Simulation summary

compound; space group; system; functional; γ (most stable face and termination) [J/m2]
PdLaGe; P63/mmc, no. 194; element: Pd; r2SCAN meta-GGA; 0.98